We ran DFT (r2SCAN) on the (001) surface of Rh2In9 (P21/c) (4.8 Å film) and found that its ⟨d_NN⟩ is 2.618 Å, its film thickness t from the outermost nuclear positions is 5.049 Å and its minimum distance between any two atoms is 2.586 Å.

When the (001) surface of Ta3Nb8 (C2/m) (6.2 Å film) is calculated with HSE12, the work function φ is 3.7 eV.

When the (110) surface of FePt5Zn4 (P4/mmm) (4.0 Å film) is calculated with PBEsol+SOC, the work function φ is 5.0 eV.

We ran DFT (r2SCAN) on monoclinic SrAsH (P21/m, monoclinic) and found that its enthalpy of formation is -0.9 eV/atom.

When a Lu_Pt center in fluorite-type platinum dialuminide (Fm-3m, cubic) (1/16 substitution) is calculated with DFT (r2SCAN), the N(E) within ~0.4 eV of E_F is 0.358 states/eV per atom.

When triclinic Pd4Pt2Fe4CrMn (P-1, triclinic) is calculated with DFT (r2SCAN), the N(E) within ~0.4 eV of E_F is 0.723 states/eV per atom, the spin polarization P close to the Fermi level is -21.96 % and the maximum local spin moment is 3.944 μB.

When a Ca_Sr center (3-fold site) in orthorhombic InPd2Sr5 (Fmmm, orthorhombic) (1/20 substitution) is calculated with r2SCAN+SOC, the N(E) within ~0.4 eV of E_F is 0.505 states/eV per atom.

When a C_i^0 center in monoclinic AlAu8 (C2/m, monoclinic) (Au-rich limit, 27-atom supercell) is calculated with PET-MAD-S 1.6 (machine-learned potential), the formation energy is 3.6 eV.

We ran hybrid DFT (HSE06) on a (010) slab of orthorhombic Ga2PtCa (Cmcm, orthorhombic) (15.1 Å thin film) and found that its work function φ is 2.8 eV.

We ran DFT (LDA) on Hf2ZrV2Se10 (C2/m) and found that its N(E) within ~0.4 eV of E_F is 0.519 states/eV per atom, its spin polarization P close to the Fermi level is 66.43 % and its maximum local spin moment is 1.304 μB.

When a (110) slab of tetragonal Cu3Ag7 (P4/mmm, tetragonal) (6.0 Å thin film) is calculated with hybrid DFT (HSE06), the work function φ is 4.2 eV.

We ran hybrid DFT (HSE06) on In substituting for Ru (site 1 of 2) in Ba4Ru3O10 (Cmce) (1 in 6) and found that its N(E) within ~0.4 eV of E_F is 0.047 states/eV per atom, its spin polarization P close to the Fermi level is -90.76 %, its cell spin magnetic moment is 9 μB and its maximum local spin moment is 1.577 μB.

We ran DFT (r2SCAN) on monoclinic Ag6RbCsTe3S (Cm, monoclinic) and found that its Debye temperature from elastic constants is 119.4 K.

We ran DFT (LDA) on a V_O^0 center (site 4 of 8) in monoclinic Ga2Mg3GeO8 (Cm, monoclinic) (28 atoms per supercell) and found that its calculated widest gap in the density of states around E_F is 1.884 eV and its calculated energy gap between occupied and unoccupied states is 1.884 eV.

We ran HISS on the (100) surface of BeAg2SnS4 (I-4) (8.4 Å film) (remark: doubtful: it includes the strain energy of another functional's geometry) and found that its surface energy is 0.9 J m⁻².

When tetragonal Ni4IrLa2Sb3 (P-4m2, tetragonal) is calculated with hybrid DFT (HSE06), the enthalpy of formation is -0.7 eV/atom.

When tetragonal MnMgCs2F6 (P4/mmm, tetragonal) is calculated with rSCAN, the maximum local spin moment is 4.624 μB.

We ran DFT-PBEsol on the (100) surface of Ti2Co2In (P4/mbm) (10.5 Å film) and found that its work function φ is 3.8 eV.

We ran hybrid DFT (HSE06) on the (110) surface of Fe4NiAl5 (P4/mmm) (6.1 Å film) and found that its net spin moment is 1.0 μB per atom.

We ran DFT-PBEsol on MoPd8 (I4/mmm) and found that its volume is 15 Å^3/atom.

We ran DFT-PBEsol on a V_Pd^0 center (site 2 of 3) in rhombohedral Pd4Lu3 (R-3, rhombohedral) (28 atoms per supercell) and found that its N(E) within ~0.4 eV of E_F is 0.497 states/eV per atom.

When tetragonal CoRh (P4/mmm, tetragonal) is calculated with hybrid DFT (HSE06), the net spin moment is 1.6 μB per atom.

When a (100) slab of orthorhombic SnZr2 (Pnma, orthorhombic) (11.8 Å thin film) is calculated with r2SCAN+SOC, the work function φ is 3.6 eV.

We ran hybrid DFT (HSE06) on a (010) slab of orthorhombic Ni2La3Si3 (Cmcm, orthorhombic) (10.9 Å thin film) and found that its work function φ is 3.1 eV.

We ran DFT (r2SCAN) on YMnB4 (Pbam) and found that its N(E) within ~0.4 eV of E_F is 0.234 states/eV per atom, its spin polarization P close to the Fermi level is 20.85 % and its maximum local spin moment is 2.059 μB.

We ran DFT-PBEsol on a Zn_Ag center (site 3 of 4) in triclinic Ag7Pd3 (P-1, triclinic) (1/21 substitution) and found that its substitution energy E_sub is -0.7 eV.

When tetragonal SnIr2Sc3 (P4/mmm, tetragonal) is calculated with SevenNet-0 (machine-learned potential), the volume is 19 Å^3/atom.

We ran DFT-PBEsol on orthorhombic Cu3Fe2Ni3 (Cmmm, orthorhombic) and found that its enthalpy of formation is 0.1 eV/atom.

When a (10-10) slab of hexagonal SnIrCa (P-62m, hexagonal) (12.4 Å thin film) is calculated with DFT-PBEsol, the surface energy is 1.2 J m⁻².

When a F_O center (site 2 of 3) in monoclinic AgPd4O8 (C2/m, monoclinic) (1/16 substitution) is calculated with DFT (r2SCAN), the substitution energy E_sub is -1.4 eV.

When a (110) slab of tetragonal Ni2Fe (I4/mmm, tetragonal) (8.7 Å thin film) is calculated with r2SCAN+rVV10, the N(E) within ~0.2 eV of E_F is 0.726 states/eV per atom, the spin polarization P close to the Fermi level is -61.54 % and the maximum local spin moment is 3.217 μB.

We ran DFT (r2SCAN) on a Ti_W center in tetragonal tungsten trioxide (P4/nmm, tetragonal) (Ti doping level: 12.5%) and found that its a-axis length is 5.324 Å, its c lattice constant is 3.936 Å, its average of the 5 shortest interatomic distances from the doping site is 1.903 Å and its lattice volume change on a per-atom basis is 0.053 %.